DFT results

formula, space group, case, theory, remark, result
stannous sulfate, "Pnma, No. 62", (100)-oriented surface, band alignment in G0W0 (on r²SCAN's bands), about 1.7 eV less on a face of like energy; the crystal distorts in a learned potential, quasiparticle ionisation energy (IE) from G_0W_0 9.76 eV; G0W0 electron affinity 3.21 eV; hole barrier height Φh from rutile-phase TiO₂ (G0W0) 1.59 eV; minimum band offset relative to rutile TiO₂ (G0W0) 1.58 eV
Bi₂OS₂, "P4/nmm, No. 129", (001)-oriented surface, band alignment in G0W0 (on r²SCAN's bands), -, quasiparticle ionisation energy (IE) from G_0W_0 6.04 eV; G0W0 electron affinity 4.68 eV
Zn₂MgTe₃, "Cc, No. 9", (010)-oriented surface, band alignment in G0W0 (on r²SCAN's bands), -, quasiparticle ionisation energy (IE) from G_0W_0 6.53 eV; electron affinity χ of the lowest-energy surface from G_0W_0 3.53 eV
CdSiAsP, I212121, (110) surface, band alignment in G0W0 (on r²SCAN's bands), -, "quasiparticle ionisation energy (IE) from G_0W_0 5.97 eV; G0W0 electron affinity 4.02 eV; height of the G0W0 conduction band minimum above the proton reduction level at pH 7 0.01 eV; hole driving force for water oxidation (G0W0, pH 7) 0.72 eV; lesser of the water reduction and oxidation margins at pH 7 from G_0W_0 band edges of the most stable face 0.01 eV"
CsLuCdTe3, Cmcm, (010) surface, band alignment in G0W0 (on r²SCAN's bands), -, quasiparticle ionisation energy (IE) from G_0W_0 3.61 eV; electron affinity χ of the lowest-energy surface from G_0W_0 0.79 eV
yavapaiite-type BaGeP₂O₈, -, (112̄)-oriented surface, "G0W0@r²SCAN, with the vacuum from r²SCAN", -, quasiparticle ionisation energy (IE) from G_0W_0 9.95 eV; G0W0 electron affinity 1.95 eV
scheelite-type barium molybdate, "I4₁/a, No. 88", (001)-oriented surface, band alignment in G0W0 (on r²SCAN's bands), -, "quasiparticle ionisation energy (IE) from G_0W_0 8.46 eV; G0W0 electron affinity 1.88 eV; height of the G0W0 conduction band minimum above the proton reduction level at pH 7 2.15 eV; hole driving force for water oxidation (G0W0, pH 7) 3.21 eV; lesser of the water reduction and oxidation margins at pH 7 from G_0W_0 band edges of the most stable face 2.15 eV"
NdZnSbO, P4/nmm, (102) surface, band alignment in G0W0 (on r²SCAN's bands), 4f levels left out, quasiparticle ionisation energy (IE) from G_0W_0 4.38 eV; electron affinity χ of the lowest-energy surface from G_0W_0 3.46 eV
Sr3CdO4, Pm-3m, (100) surface, band alignment in G0W0 (on r²SCAN's bands), from the mean of two faces 0.9 eV apart, quasiparticle ionisation energy (IE) from G_0W_0 4.90 eV; electron affinity χ of the lowest-energy surface from G_0W_0 2.81 eV
HoMoO4Cl, C2/m, (001) surface, band alignment in G0W0 (on r²SCAN's bands), 4f levels left out, quasiparticle ionisation energy (IE) from G_0W_0 9.90 eV
ordered Ba₀.₂₅Sr₀.₇₅ZrO₃, "I4mm, No. 107", (100)-oriented surface, band alignment in G0W0 (on r²SCAN's bands), from the mean of two faces 1.4 eV apart; the crystal distorts in a learned potential, quasiparticle ionisation energy (IE) from G_0W_0 6.04 eV; electron affinity χ of the lowest-energy surface from G_0W_0 0.68 eV
tetradymite Bi₂Te₂S, -, (0001)-oriented surface, band alignment in G0W0 (on r²SCAN's bands), -, quasiparticle ionisation energy (IE) from G_0W_0 5.66 eV; electron affinity χ of the lowest-energy surface from G_0W_0 4.93 eV